First-principles data

| formula | symmetry | theory | result |
|---|---|---|---|
| TaCu | P4/nmm | r²SCAN | density of states at the Fermi energy including spin-orbit interaction 0.78 per eV per atom; cohesive energy E_c including the spin-orbit interaction 5.65 eV/atom |
| MgZrPtAg | F-43m | r²SCAN | interband contribution to ε_2 at 3 eV 11; interband contribution to ε_2 at 5 eV 9.5 |